Calculated properties

Ho3Er3MnBi2 (space group P-62m) by r²SCAN => bulk modulus 58 GPa
TaZn2Ga (space group P4/mmm) by r²SCAN => bulk modulus 148 GPa
Ag2O3 (space group Fdd2) by r²SCAN => bulk modulus 95 GPa
Hf15TaC8N8 (space group P1) by r²SCAN => bulk modulus 267 GPa
theta-Al2O3 (space group C2/m) by r2SCAN+rVV10 => bulk modulus 207 GPa [experiment: Al2O3 (phase not stated): bulk modulus = 250 GPa]
ErRuAsO (space group P4/nmm) by r²SCAN => bulk modulus 120 GPa
TiNb3Al2C2 (space group P3m1) by r²SCAN => bulk modulus 176 GPa
SrCo4O8 (space group R-3m) by r²SCAN => bulk modulus 107 GPa
TcIr7 (space group Fm-3m) by r²SCAN => bulk modulus 375 GPa
ZnGeF6 (space group R-3) by r²SCAN => bulk modulus 36 GPa
Ag2CdSiTe3S (space group Cm) by r2SCAN+rVV10 => bulk modulus 47 GPa
orthorhombic BiSbSe3 (space group Pnma) by r2SCAN+rVV10 => bulk modulus 28 GPa
HfZr3O (space group Pm-3m) by r²SCAN => bulk modulus 135 GPa
Hf2MoIn (space group Fm-3m) by r2SCAN+rVV10 => bulk modulus 149 GPa
K2Pb2O3 (space group I213) by r2SCAN+rVV10 => bulk modulus 28 GPa
Zr5TiN6 (space group P63/mcm) by r²SCAN => bulk modulus 262 GPa
GaAl3Sb4 (space group I-42m) by r2SCAN+rVV10 => bulk modulus 57 GPa
Ca5Pd2Bi (space group I4/mcm) by r²SCAN => bulk modulus 38 GPa
CsAuI2Br (space group I4/mmm) by r2SCAN+rVV10 => bulk modulus 18 GPa
ZrTaBe4 (space group F-43m) by r²SCAN => bulk modulus 135 GPa
Mn2VO5 (space group C2/c) by r2SCAN+U => bulk modulus 113 GPa
CaCd3O4 (space group Cmmm) by r²SCAN => bulk modulus 140 GPa
CdAlSbTe (space group Pca21) by r2SCAN+rVV10 => bulk modulus 48 GPa
BaZrO3 (space group R-3) by r²SCAN => bulk modulus 107 GPa